Calculated properties

r2SCAN+rVV10 gives monoclinic Ni3Te2 (P21/m) a bulk modulus of 88 GPa.

r2SCAN+rVV10 predicts that monoclinic Sn4Te3Se (P2/c) has a bulk modulus of 41 GPa.

r²SCAN gives hexagonal BaPd2Au3 (P6/mmm) a bulk modulus of 106 GPa.

r²SCAN gives hexagonal Tb3Au2In3 (P-62m) a bulk modulus of 79 GPa.

r²SCAN gives tetragonal FeZn (P4/mmm) a bulk modulus of 139 GPa.

r²SCAN gives Cu2InS3 (Fdd2) a bulk modulus of 78 GPa.

r2SCAN+U gives orthorhombic samarium chromite a bulk modulus of 201 GPa.

r2SCAN+rVV10 gives orthorhombic Ba3GaAs3 (Cmce) a bulk modulus of 41 GPa.